First-principles data

Within HSE06, Si3Ge2Sn [I-4m2, tetragonal] is found to have a theoretical band gap of 0.70 eV.
A two-dimensional (2D) nanosheet of Fe3GeTe2 [P63/mmc, hexagonal] (thickness of 2 layers) was studied in HSE06+D3(BJ), where its theoretical band gap equals 0.00 eV.
Within r2SCAN, the (100) surface of SrSeO3 [P21/m] (12.6 Å film) is found to have a theoretical band gap of 4.32 eV.
A two-dimensional (2D) nanosheet of Pt3S2Se4 was studied in SCAN, where its theoretical band gap equals 1.67 eV.
Within HSE06, Ag2Cu5(11-20) [R-3m, rhombohedral] (4.0 Å thick film) is found to have a theoretical band gap of 0.00 eV.
Within SCAN, NaSr4B3N6 [Im-3m] is found to have a theoretical band gap of 2.40 eV.
A (110) surface slab of Ru4RhAl5 (around 9 Å thick, {310} surface in the parent cubic setting, substitutional In on the outermost Al sites) was studied in HSE06, where its theoretical band gap equals 0.00 eV.
Within r2SCAN, Ni5Co2Cu4 [Cm, monoclinic] is found to have a theoretical band gap of 0.00 eV.
Within BEEF-vdW, Na2AgAuPb2Se4 [P-1, triclinic] is found to have a theoretical band gap of 1.08 eV.
Within HSE06, the (10-10) surface of La2PtAs2 [P63/mmc] (11.3 Å film) is found to have a theoretical band gap of 0.00 eV.
Zn2SiO4 [R-3, rhombohedral] was studied in HSE06, where its theoretical band gap equals 4.83 eV. Experimentally, it has a band gap of 5.4 eV (willemite).
AgCuGa4(101) [P4/mmm, tetragonal] (13.7 Å thick film) was studied in r2SCAN, where its theoretical band gap equals 0.00 eV.
Within HISS, Y3Pt2Ni [P21/m, monoclinic] is found to have a theoretical band gap of 0.00 eV.
CsKAcBiTe4 [P2/m, monoclinic] was studied in SCAN, where its theoretical band gap equals 1.45 eV.
Within r2SCAN, Sn2SeSTe2 [Pm, monoclinic] is found to have a theoretical band gap of 0.00 eV.
CaSrZnBi2 [Cmc21] was studied in GW (G0W0@HSE06), where its theoretical band gap equals 0.32 eV.
Within HISS+SOC, a (11-20) surface slab of Cs3K2AuAs2 (~9 Å thick, indexed on the ordered crystal's axes, outermost Au replaced by Ag) is found to have a theoretical band gap of 0.71 eV.
Within LDA, Li2Ba2PSb [P-6m2, hexagonal] is found to have a theoretical band gap of 0.68 eV.
ZrTi5C6 [C2/m] was studied in r2SCAN, where its theoretical band gap equals 0.00 eV.
Within r2SCAN+SOC, TaCu2Al(110) [P4mm, tetragonal] (4.0 Å thick film) is found to have a theoretical band gap of 0.00 eV.
Within HSE06, Ti4MoC4(100) [I4/m, tetragonal] (10.1 Å thick film) is found to have a theoretical band gap of 0.00 eV.
Within r2SCAN, Fe5PtPd3Ni(110) [P4mm, tetragonal] (7.5 Å thick film) is found to have a theoretical band gap of 0.00 eV.
NiLi6 [C2/m, monoclinic] was studied in PBEsol+DMFT, where its theoretical band gap equals 0.00 eV.
Within HSEsol, DyTl [Pm-3m] is found to have a theoretical band gap of 0.00 eV.
TiTa4Mo5(110) [P4/mmm, tetragonal] (9.0 Å thick film) was studied in PBEsol, where its theoretical band gap equals 0.00 eV.
Within SCAN, GeS [Amm2, orthorhombic] is found to have a theoretical band gap of 0.00 eV. In experiments on GeS (Pnma), the band gap is 1.8 eV (300 K).
MnSbSe2Br [Pnma] was studied in PBEsol+DMFT (remark: not the ground state), where its theoretical band gap equals 1.50 eV.
Within PBEsol, a (001) surface slab of VRh (film thickness ~13 Å, plane indexed on the ordered lattice) is found to have a theoretical band gap of 0.00 eV.
Within HSE06, EuCuGa2 [Cmcm, orthorhombic] is found to have a theoretical band gap of 0.00 eV.
A (100) surface slab of Au8Ag3 (around 13 Å thick, {510} surface in the parent cubic setting, substitutional Cu on the outermost Au sites) was studied in HSE06, where its theoretical band gap equals 0.00 eV.
Within PBEsol, Ti4NiCu3 [Pmm2, orthorhombic] is found to have a theoretical band gap of 0.00 eV.
Ti4PbSiN2 [P2/m, monoclinic] was studied in HSE06, where its theoretical band gap equals 0.00 eV.